First-principles data

Be12Ta (I4/mmm), r²SCAN geometry by DFT (PBEsol) → ballistic conductance per unit area across the (001) plane 0.592 ×10¹⁵ S/m², ballistic conductance per unit area across the (100) plane 0.407 ×10¹⁵ S/m², ballistic conductance per unit area across the (110) plane 0.426 ×10¹⁵ S/m², ballistic conductance per unit area across the (101) plane 0.551 ×10¹⁵ S/m², ballistic conductance per unit area across the (111) plane 0.526 ×10¹⁵ S/m²
PdLaSb (P63/mmc), r²SCAN geometry by DFT (r2SCAN) (remark: without dispersion, so weakly bound layers or chains may lie too far apart; its Fermi surface is small, so slight doping could change this greatly) → ballistic conductance per unit area across the (0001) plane 0.0295 ×10¹⁵ S/m², ballistic conductance per unit area across the (10-10) plane 0.0577 ×10¹⁵ S/m², ballistic conductance per unit area across the (11-20) plane 0.0578 ×10¹⁵ S/m², ballistic conductance per unit area across the (10-11) plane 0.0539 ×10¹⁵ S/m²
SnAgLu (P-62m), r²SCAN geometry by DFT (r2SCAN) → ballistic conductance per unit area across the (0001) plane 0.135 ×10¹⁵ S/m², ballistic conductance per unit area across the (10-10) plane 0.0822 ×10¹⁵ S/m², ballistic conductance per unit area across the (11-20) plane 0.0799 ×10¹⁵ S/m², ballistic conductance per unit area across the (10-11) plane 0.124 ×10¹⁵ S/m²
PbPd3 (Pm-3m), r²SCAN geometry by r2SCAN + spin-orbit coupling → ballistic conductance per unit area across the (001) plane 0.0922 ×10¹⁵ S/m², ballistic conductance per unit area across the (110) plane 0.0954 ×10¹⁵ S/m², ballistic conductance per unit area across the (111) plane 0.0967 ×10¹⁵ S/m²
RhNb (P2/m) by TASK (remark: not checked against measurements; the lattice has imaginary phonons at 295 K in one or more functionals) → ballistic conductance per unit area across the (001) plane 0.745 ×10¹⁵ S/m², ballistic conductance per unit area across the (100) plane 1.02 ×10¹⁵ S/m², ballistic conductance per unit area across the (010) plane 1.03 ×10¹⁵ S/m², ballistic conductance per unit area across the (110) plane 1.09 ×10¹⁵ S/m², ballistic conductance per unit area across the (101) plane 0.885 ×10¹⁵ S/m², ballistic conductance per unit area across the (011) plane 1.01 ×10¹⁵ S/m²
AlPt2 (Pmma), crystal structure from r²SCAN, cell edges b, c, a in order of increasing length by hybrid DFT (HSE06) → ballistic conductance per unit area across the (001) plane 0.109 ×10¹⁵ S/m², ballistic conductance per unit area across the (100) plane 0.144 ×10¹⁵ S/m², ballistic conductance per unit area across the (010) plane 0.149 ×10¹⁵ S/m², ballistic conductance per unit area across the (110) plane 0.152 ×10¹⁵ S/m², ballistic conductance per unit area across the (101) plane 0.114 ×10¹⁵ S/m², ballistic conductance per unit area across the (011) plane 0.142 ×10¹⁵ S/m²
Ir2Si (Pnma), r2SCAN structure, axes b < a < c by DFT (r2SCAN) → ballistic conductance per unit area across the (111) plane 0.443 ×10¹⁵ S/m²
Al2BaGe2 (Pnma), after r2SCAN structural relaxation, unit cell with b < a < c by hybrid DFT (HSE06) (remark: its Fermi surface is small, so slight doping could change this greatly) → ballistic conductance per unit area across the (001) plane 0.00959 ×10¹⁵ S/m², ballistic conductance per unit area across the (100) plane 0.0157 ×10¹⁵ S/m², ballistic conductance per unit area across the (010) plane 0.0267 ×10¹⁵ S/m², ballistic conductance per unit area across the (110) plane 0.0254 ×10¹⁵ S/m², ballistic conductance per unit area across the (101) plane 0.0138 ×10¹⁵ S/m², ballistic conductance per unit area across the (011) plane 0.0252 ×10¹⁵ S/m²
Cr3Si-type Mo3Si, r²SCAN geometry by DFT (r2SCAN) → ballistic conductance per unit area across the (001) plane 0.804 ×10¹⁵ S/m², ballistic conductance per unit area across the (110) plane 0.766 ×10¹⁵ S/m², ballistic conductance per unit area across the (111) plane 0.765 ×10¹⁵ S/m²
NiScB4 (Pbam), geometry optimized at the r²SCAN level, axis convention c < a < b by DFT (PBEsol) → ballistic conductance per unit area across the (111) plane 0.537 ×10¹⁵ S/m²
Sn2Mg2Ba (P4/nmm), r²SCAN geometry by r2SCAN + spin-orbit coupling → ballistic conductance per unit area across the (001) plane 0.0263 ×10¹⁵ S/m², ballistic conductance per unit area across the (100) plane 0.185 ×10¹⁵ S/m², ballistic conductance per unit area across the (110) plane 0.171 ×10¹⁵ S/m², ballistic conductance per unit area across the (101) plane 0.182 ×10¹⁵ S/m², ballistic conductance per unit area across the (111) plane 0.170 ×10¹⁵ S/m²
Sn4La3 (Cmcm), r2SCAN-optimized geometry with lattice parameters a < b < c by DFT (r2SCAN) → ballistic conductance per unit area across the (111) plane 0.205 ×10¹⁵ S/m²
B82-Zr2Al (P63/mmc), r2SCAN structure by hybrid DFT (HSE06) → ballistic conductance per unit area across the (0001) plane 0.671 ×10¹⁵ S/m², ballistic conductance per unit area across the (10-10) plane 0.492 ×10¹⁵ S/m², ballistic conductance per unit area across the (11-20) plane 0.495 ×10¹⁵ S/m², ballistic conductance per unit area across the (10-11) plane 0.573 ×10¹⁵ S/m²
LaMg2Pd (Cmcm), r2SCAN structure, axes a < c < b by DFT (PBEsol) → ballistic conductance per unit area across the (111) plane 0.430 ×10¹⁵ S/m²
Cd7Sc (Cmcm), r²SCAN geometry, a < c < b setting by DFT (r2SCAN) → ballistic conductance per unit area across the (001) plane 0.426 ×10¹⁵ S/m², ballistic conductance per unit area across the (100) plane 0.419 ×10¹⁵ S/m², ballistic conductance per unit area across the (010) plane 0.437 ×10¹⁵ S/m², ballistic conductance per unit area across the (110) plane 0.432 ×10¹⁵ S/m², ballistic conductance per unit area across the (101) plane 0.424 ×10¹⁵ S/m², ballistic conductance per unit area across the (011) plane 0.452 ×10¹⁵ S/m²
Ag5Ba (P6/mmm), r²SCAN geometry by DFT (PBEsol) → ballistic conductance per unit area across the (0001) plane 0.660 ×10¹⁵ S/m², ballistic conductance per unit area across the (10-10) plane 0.404 ×10¹⁵ S/m², ballistic conductance per unit area across the (11-20) plane 0.424 ×10¹⁵ S/m², ballistic conductance per unit area across the (10-11) plane 0.593 ×10¹⁵ S/m²
Ni2LaB2C (I4/mmm), r²SCAN geometry by DFT (r2SCAN) → ballistic conductance per unit area across the (001) plane 0.434 ×10¹⁵ S/m², ballistic conductance per unit area across the (100) plane 0.677 ×10¹⁵ S/m², ballistic conductance per unit area across the (110) plane 0.664 ×10¹⁵ S/m², ballistic conductance per unit area across the (101) plane 0.655 ×10¹⁵ S/m², ballistic conductance per unit area across the (111) plane 0.655 ×10¹⁵ S/m²
Rh, r²SCAN geometry by LAK → ballistic conductance per unit area across the (001) plane 2.40 ×10¹⁵ S/m², ballistic conductance per unit area across the (110) plane 2.34 ×10¹⁵ S/m², ballistic conductance per unit area across the (111) plane 2.23 ×10¹⁵ S/m²
Ni4Sc3Si4 (Immm), r2SCAN-optimized geometry with lattice parameters a < b < c by LAK → ballistic conductance per unit area across the (001) plane 0.317 ×10¹⁵ S/m², ballistic conductance per unit area across the (100) plane 0.399 ×10¹⁵ S/m², ballistic conductance per unit area across the (010) plane 0.252 ×10¹⁵ S/m², ballistic conductance per unit area across the (110) plane 0.368 ×10¹⁵ S/m², ballistic conductance per unit area across the (101) plane 0.391 ×10¹⁵ S/m², ballistic conductance per unit area across the (011) plane 0.272 ×10¹⁵ S/m²
fluorite-type CoSi2 (Fm-3m) by r2SCAN + spin-orbit coupling (remark: not checked against measurements) → ballistic conductance per unit area across the (001) plane 0.788 ×10¹⁵ S/m², ballistic conductance per unit area across the (110) plane 0.797 ×10¹⁵ S/m², ballistic conductance per unit area across the (111) plane 0.824 ×10¹⁵ S/m², ballistic conductance per area, mean over all planes 0.802 ×10¹⁵ S/m²
V3B2 (P4/mbm) by RPBE (remark: not checked against measurements) → ballistic conductance per unit area across the (001) plane 0.695 ×10¹⁵ S/m², ballistic conductance per unit area across the (100) plane 0.498 ×10¹⁵ S/m², ballistic conductance per unit area across the (110) plane 0.485 ×10¹⁵ S/m², ballistic conductance per unit area across the (101) plane 0.635 ×10¹⁵ S/m², ballistic conductance per unit area across the (111) plane 0.598 ×10¹⁵ S/m², ballistic conductance per area, mean over all planes 0.547 ×10¹⁵ S/m²
Rh5Ge3 (Pbam), geometry optimized at the r²SCAN level, axis convention c < a < b by DFT (r2SCAN) → ballistic conductance per unit area across the (001) plane 0.430 ×10¹⁵ S/m², ballistic conductance per unit area across the (100) plane 0.394 ×10¹⁵ S/m², ballistic conductance per unit area across the (010) plane 0.300 ×10¹⁵ S/m², ballistic conductance per unit area across the (110) plane 0.372 ×10¹⁵ S/m², ballistic conductance per unit area across the (101) plane 0.420 ×10¹⁵ S/m², ballistic conductance per unit area across the (011) plane 0.421 ×10¹⁵ S/m²
CaNiH3 (Pm-3m), r2SCAN structure by DFT (PBEsol) → ballistic conductance per unit area across the (001) plane 0.448 ×10¹⁵ S/m², ballistic conductance per unit area across the (110) plane 0.564 ×10¹⁵ S/m², ballistic conductance per unit area across the (111) plane 0.621 ×10¹⁵ S/m²
CaBe2Ge2-type Pt2SrAs2, r²SCAN geometry by LAK → ballistic conductance per unit area across the (001) plane 0.226 ×10¹⁵ S/m², ballistic conductance per unit area across the (100) plane 0.575 ×10¹⁵ S/m², ballistic conductance per unit area across the (110) plane 0.567 ×10¹⁵ S/m², ballistic conductance per unit area across the (101) plane 0.538 ×10¹⁵ S/m², ballistic conductance per unit area across the (111) plane 0.552 ×10¹⁵ S/m²